Simulation summary

AlNi (space group Pm3̄m), antimony on the nickel site / PBEsol + defect scattering theory (remark: not checked against measurements; may not be converged with the cell's size) / dρ_0/dc (c → 0) 5.21 μΩ cm per at.%
defect complex V_O + 2 H near the heterointerface of an amorphous HfO₂ film on amorphous In₂O₃, 2.0 Å into the amorphous HfO2 from interface 1 / HISS (remark: one site in one model; one charge is only metastable; the passivant doesn't stay bonded at the defect; the same calculation in HSE06 missed its lab check) / (+4/+2) charge transition level above the VBM of amorphous In₂O₃ 3.54 eV
Pt adatom on bare AlN(101̄0) / HSE06+D3(BJ)//r²SCAN+rVV10 (remark: the same calculation in r2SCAN+rVV10 missed its lab check on metal adatoms) / adatom binding energy relative to the free atom (negative = bound) -4.058 eV
substitutional F on the O site in amorphous Ga-Zn-O (Ga:Zn = 5:1), at an O site originally bonded to Ga at 1.80 Å, Ga at 1.83 Å, Zn at 2.03 Å / r²SCAN (remark: a learned potential made the glass; not checked against measurements; one site in one model; the ion has left its site, so it's more like an interstitial near a neutral vacancy) / (+/-) level's depth below the conduction band minimum -0.28 eV
bare Cu(111), tetrakis(ethylmethylamido)hafnium adsorbed on a full inhibitor layer of 3-hexyne (bound by hexyne → C6H9* + ½ H2; 2.7 per nm²), less one molecule per cell,, 1.48 nm² cell / r²SCAN+rVV10 / shortest distance from the molecule's H to the surface's Cu 2.54 Å / h(Hf) of the precursor above the uppermost heavy atom of the unperturbed layer 2.8 Å / adsorbate net charge from Bader analysis -0.01 e
Ni₄LaSi (space group Cmmm), r2SCAN structure, axes c < a < b / HSE06 / ballistic conductance per unit area across the (001) plane 0.562 ×10¹⁵ S/m² / ballistic conductance per unit area across the (100) plane 0.442 ×10¹⁵ S/m² / ballistic conductance per unit area across the (010) plane 0.600 ×10¹⁵ S/m² / ballistic conductance per unit area across the (110) plane 0.503 ×10¹⁵ S/m² / ballistic conductance per unit area across the (101) plane 0.521 ×10¹⁵ S/m² / ballistic conductance per unit area across the (011) plane 0.600 ×10¹⁵ S/m²
c-Si, magnesium interstitial defect, charge +2, no free-carrier scattering, 1e20 defects/cm³ / r²SCAN + T-matrix and Boltzmann transport (remark: this method missed its lab check on dopants that give free carriers) / average rate of phonon scattering by defects at 1 THz 0.033 ns⁻¹ / average rate of phonon scattering by defects at 1.5 THz 0.19 ns⁻¹ / average rate of phonon scattering by defects at 2 THz 0.69 ns⁻¹ / average rate of phonon scattering by defects at 3 THz 5.8 ns⁻¹ / average rate of phonon scattering by defects at 4 THz 37 ns⁻¹ / average rate of phonon scattering by defects at 6 THz 81 ns⁻¹
β-Si3N4 (space group P63/m), Ge on Si's site, in its lowest form at each charge / HSE06 (remark: not checked against measurements) / relaxation volume for q = -2, EF at the VBM 6.6 Å3 / trace of the relaxation volume tensor for q = -2, EF at the CBM 2.1 Å3 / strain derivative of the defect formation energy, dE_f/dε, for biaxial tension in the (001) plane, q = -2, EF at the VBM -242 meV/% / lowest slope of formation energy vs. tensile strain among defect orientations, uniaxial stress along [100], charge -2, Fermi level at the valence band maximum -163 meV/% / max. dE_f/dε over orientations (uniaxial stress ∥ [100], tensile ε > 0, q = -2, EF = E_VBM) 27 meV/%
non-crystalline In–Ga–Zn oxide with [In]:[Ga]:[Zn] = 1:2:1, Ga atom (bonded to 4 O at 1.83 to 1.87 Å), defect-free, quenched sample 2 / LAK on r²SCAN geometries (remark: such values missed their lab check; a learned potential made the glass) / ⁷¹Ga quadrupolar coupling constant C_Q -14.7 MHz
CH₃CNHCH₂(ads) → CH₃CNHCH(ads) + H(ads) on the Ru(101̄5) surface / rev-vdW-DF2 (remark: this method missed its lab check) / activation barrier relative to the adsorbed reactant 0.51 eV
gas-phase ion-pair formation e⁻ + Ge(OH)(OiPr) → Ge(OiPr)⁺ + OH⁻ + e⁻ / ωB97M-V//ωB97X-D3(BJ) (remark: not checked against measurements) / thermochemical onset at 0 K 9.03 eV
process e⁻ + YO(OH) → YO + OH⁻ (dissociative attachment, gas phase) / B2GP-PLYP-D3(BJ)//ωB97X-D3(BJ) (remark: not checked against measurements) / thermochemical onset at 0 K 2.81 eV
amorphous SiO₂ with 4.1×10¹⁴ OH/cm², reaction Mo(CO)6 → Mo(CO)5* + CO at a full inhibitor layer of trimethoxy(phenyl)silane (bound by SiPh(OMe)3 + H* → SiC8H11O2* + CH4O; 2.1 per nm²), 1.45 nm² cell, gas at 10 Pa / transition-state theory on rev-vdW-DF2//r²SCAN+rVV10 (remark: not checked against measurements; from a constrained structure, not a true saddle; one patch of a glass that a learned potential made; the slab has a lower form; with estimated vibrations) / log10 k_fwd (k_fwd in s⁻¹, adsorbed reactant) at 250 °C -7.8
amorphous InGaZnO4 with 6.9 OH per nm², reaction O-H* + Ru(EtCp)2 → O-Ru(EtCp)* + EtCpH (Ru(EtCp)2 = bis(ethylcyclopentadienyl)ruthenium) at a full inhibitor layer of butanethiol (bound by BuSH + OH* → C4H9S* + H2O; 5.2 per nm²), less one molecule per cell,, 1.16 nm² cell, gas at 10 Pa / transition-state theory on r²SCAN+rVV10 (remark: not checked against measurements; a higher saddle may lie on the way; a lower path may exist; a spectator ligand has slipped on or left its metal; one patch of a glass that a learned potential made; the reference layer relaxed to a lower form; the slab has a lower form; with estimated vibrations) / Arrhenius activation energy of the reaction from the adsorbed state at 250 °C 4.19 eV / base-10 logarithm of the Arrhenius A factor for reaction from the adsorbed precursor state in s⁻¹ at 250 °C 12.7 / log10 k_fwd (k_fwd in s⁻¹, adsorbed reactant) at 250 °C -27.7 / log10(k_−1/s⁻¹) for the reverse step at 250 °C 10.0 / log10 of the reaction probability at 250 °C -40.3
normal As–As bond in the vicinity of the In₀.₅Ga₀.₅As(001)/Al₂O₃ interface (In₀.₅Ga₀.₅As with As termination), 1.2 Å into the In0.5Ga0.5As from interface 2, the lower As-terminated (001) face of In0.5Ga0.5As against Al2O3, total charge 0, reaction: As-As + H2O → As-OH + H-As / r²SCAN (remark: one path at one site in one model; an end point may not be fully relaxed; a doubtful saddle; no saddle lies above both ends; more than one step, with one saddle converged; the path dips below its start; only H's modes are counted; not checked against measurements) / ZPE(TS) − ZPE(initial state), H isotope -0.090 eV / zero-point correction to the forward migration or reaction barrier for ²H -0.064 eV / zero-point energy correction to the reverse barrier for hydrogen 0.000 eV / zero-point shift of the backward barrier, ²H 0.000 eV / ZPE correction to the reaction energy (H) -0.090 eV / ZPE correction to the reaction energy (D) -0.064 eV
gaseous CH2Ph⁻, singlet, anion of: benzyl radical / ωB97X-D3(BJ) / shortest C–H bond distance 1.094 Å / longest C-H bond 1.099 Å / shortest distance between two bonded carbon atoms 1.385 Å / longest C–C bond distance 1.452 Å
wurtzite BeO (space group P63mc), interstitial As, in the lowest form on its migration path / PBEsol (remark: a rival form or path lies close; not checked against measurements) / lowest principal value of the defect elastic dipole, q = -1, Fermi energy at the valence-band maximum (expansion positive) 27.7 eV / intermediate principal value of the elastic dipole tensor (positive = expansive) for charge state -1, Fermi level at the VBM 41.5 eV / highest principal component of the elastic dipole tensor, P_max (charge state -1, Fermi level at the valence band maximum, positive for expansion of the host) 43.9 eV
reaction AlCpCl2* → AlCl2* + (Cp)* on Al-terminated Al3Ti(110) / harmonic transition-state theory on rev-vdW-DF2 (remark: this method missed its lab check on barriers; the saddle has no imaginary mode on a rigid slab) / log10 k_fwd (s⁻¹) at 200 °C 7.4 / log10 k_fwd (s⁻¹) at 300 °C 8.4 / log10 k_fwd (s⁻¹) at 400 °C 9.1 / base-10 logarithm of the per-site reverse rate constant in s⁻¹ at 300 °C and unit coverages 9.5 / log10 of the reaction probability per gas-surface collision at 300 °C 0.0
aqueous [CrF₅(OH)] complex, octahedral, singlet / B3LYP-D4/C-PCM with no outer waters / O–H distance for the bond involving the most positive hydrogen atom 0.991 Å / zero-point energy (ZPE) 64.4 kJ/mol / number of atoms coordinated to Cr 6
adsorption structure of TaCl₅ on unterminated cubic TaN(100), distorted, coverage 0.65 per nm², intact / r²SCAN+rVV10 (remark: the thin slab distorts; the surface is metastable, as it has a lower form) / adsorbate net charge from Bader analysis -1.26 e / ΔWF on adsorption 1.32 eV
gaseous Ta(O)Me3, name: trimethyloxotantalum / binary-encounter-Bethe (BEB) theory on Hartree-Fock orbitals with an ωB97M-V threshold (remark: not checked against measurements; Hartree-Fock's electronic state may differ from DFT's) / total electron-impact ionization cross section at 100 eV 14.3 Å² / total electron-impact ionization cross section at 200 eV 11.4 Å² / total electron-impact ionization cross section at 500 eV 6.78 Å² / total electron-impact ionization cross section at 1000 eV 4.13 Å²
Co single atom + V_Te(top) + V_Te(bottom), same column, in free-standing 1H-MoTe₂ monolayer / RPBE on r²SCAN+rVV10 geometries (remark: not checked against measurements; assumes that the spin changes freely; leaving the opening costs more) / out-of-plane migration barrier through the layer from the landing site 0.24 eV
interstitial O in amorphous In-Ga-Zn oxide (In:Ga:Zn = 5:1:6), at a site where it rests at charge 0 as a peroxide ion, with O bonded to Zn at 2.15 Å, In at 2.26 Å, Zn at 2.45 Å, and O bonded to Zn at 2.01 Å, In at 2.23 Å, Ga at 2.32 Å, Fermi level at the conduction band minimum, against ½O2 / r²SCAN (remark: a learned potential made the glass; not checked against measurements, and a related check on crystals missed; a single hole may be bound too weakly; one site in one model; includes a lasting rearrangement of the glass) / formation energy in charge state -1 0.47 eV
Ga-substituted Si₃Ge (P-4m2, 12.5% of the Ge sublattice, dopant concentration 1.5×10²¹ cm⁻³), ordered alloy, periodic array of neutral dopants, at the undoped r2SCAN lattice, no spin-orbit coupling / r²SCAN (remark: the same calculation in HSE06 missed its lab check) / hole optical effective mass 0.372 m_e / bare free-carrier plasmon energy 2.36 eV